First-principles data

| compound | case | method | remark | result |
|---|---|---|---|---|
| GaN (P63mc) with Sn on 6.25% of the N sites (2.7×10²¹ cm⁻³) | periodic array of neutral dopants, at the undoped r2SCAN lattice, no spin-orbit coupling | HSE06 on r2SCAN geometries | not checked against measurements | theoretical mean energy of the second-lowest minority-spin impurity band in the gap (above the valence band edge) 2.03 eV; theoretical bottom of the second-lowest minority-spin impurity band in the gap (above the valence band edge) 1.69 eV; theoretical top of the second-lowest minority-spin impurity band in the gap (above the valence band edge) 3.92 eV; filling of the second-lowest minority-spin impurity band in the gap 89 %; share on Sn of the second-lowest minority-spin impurity band in the gap 33 %; share on Sn's neighbors of the second-lowest minority-spin impurity band in the gap 26 % |
| magnesium-doped 4H-SiC (P6_3mc) with [Mg_C] = 7.6×10²⁰ cm⁻³ (1.56% of that sublattice) | neutral dopants in a periodic cell, on a hexagonal site adjacent to 4 Si, pure-host r2SCAN lattice, site symmetry m, spin-orbit coupling excluded | TASK on r2SCAN geometries | not checked against measurements; another form is close in energy, and other methods may prefer it | theoretical mean energy of the second-lowest minority-spin impurity band in the gap (above the valence band edge) 2.52 eV; theoretical bottom of the second-lowest minority-spin impurity band in the gap (above the valence band edge) 2.44 eV; theoretical top of the second-lowest minority-spin impurity band in the gap (above the valence band edge) 2.57 eV; filling of the second-lowest minority-spin impurity band in the gap 0.0 %; share on Mg of the second-lowest minority-spin impurity band in the gap 7 %; share on Mg's neighbors of the second-lowest minority-spin impurity band in the gap 41 % |
| InAlP2 (space group P-4m2) in which C replaces 6.25% of the In atoms (6.8×10²⁰ cm⁻³) | ordered alloy, periodic neutral dopants, undoped r2SCAN lattice, site symmetry m, no SOC | TASK on r2SCAN geometries | not checked against measurements; another form is close in energy, and other methods may prefer it | theoretical mean energy of the second-lowest minority-spin impurity band in the gap (above the valence band edge) 2.44 eV; theoretical bottom of the second-lowest minority-spin impurity band in the gap (above the valence band edge) 2.18 eV; theoretical top of the second-lowest minority-spin impurity band in the gap (above the valence band edge) 2.54 eV; filling of the second-lowest minority-spin impurity band in the gap 0.0 %; share on C of the second-lowest minority-spin impurity band in the gap 14 %; share on C's neighbors of the second-lowest minority-spin impurity band in the gap 26 % |